Simulation summary

Ni2B/Si(111); r2SCAN with HSE06 band edges (remark: this method failed its lab check); electron barrier height 0.52 eV; hole barrier height 0.60 eV
a-Y0.6Al0.4O1.09N0.27/GaN gate stack; r2SCAN with hybrid band edges (remark: a learned potential made the glass; this method failed a lab check: barrier for electrons); conduction band offset E_c(insulator) − E_c(semiconductor) 1.334 eV